We ran r2SCAN+rVV10 on a neutral vacant Ag site in Y2AgTe (R-3m, rhombohedral) and found that its ΔM_tot per vacancy is 0.00 μ_B. When a Ba3GaO5(101) slab (I4/mcm, tetragonal) is calculated with the study of adsorption in HSE06 (starting from r2SCAN's structures), the ΔE_H* (HSE06) is -2.93 eV. We ran PBEsol on Zr4Ni2N (Fd-3m) and found that its magnetic moment is 0.00 μB per atom. We ran r²SCAN on Sc3MnC3 (Cmcm, orthorhombic) and found that its E_f is -0.51 eV atom⁻¹. When NiRhGa (C2/m, monoclinic) is calculated with r²SCAN, the cell volume per atom is 12.7 Å3/atom. When Lu3Pt5 (P-62m, hexagonal) is calculated with r²SCAN, the modulus of rigidity (G) is 38 GPa and the Young's modulus E is 105 GPa. When Ba5LaIr4O18 (P1, triclinic) is calculated with r²SCAN, the maximum local magnetic moment is 0.95 μ_B, the saturation magnetization is 0.03 T and the E(lowest non-FM order) − E(FM) is -51.2 meV per magnetic atom. When MgAu5Ga (P4/mmm, tetragonal) is calculated with r²SCAN, the E_f is -0.28 eV atom⁻¹. When an Y3O4Br(001) slab (Cmcm, orthorhombic) is calculated with r²SCAN (remark: may be polar), the γ_surf is 1.22 J/m2. We ran r²SCAN on pyrite-type PdSe2 and found that its E_f is -0.28 eV atom⁻¹. When Ta4Nb4Ru (C2/m, monoclinic) is calculated with r²SCAN, the bulk modulus is 206 GPa. We ran RPBE on a Zr4Zn3(10-12) slab (P6/mmm, hexagonal) and found that its ΔE_H (RPBE) is -1.02 eV.